First-principles data

Task: estimate the optB88-vdW on rev-vdW-DF2 geometries result for an ordered monolayer of the phosphonic acid C6H2F5O3P (R-PO(OH)2 → RPO3H* + H*, R = pentafluorophenyl, H* on a surface anion) on clean wz-ZnO(10-10) surface (areal density 2.39 nm⁻², 2-molecule supercell) (remark: not checked against measurements; protons moved, so the layer isn't quite the equation's product).
Answer: ΔE$_{rxn}$ per molecule (vs uncoated surface + gas, negative if favourable) -3.86 eV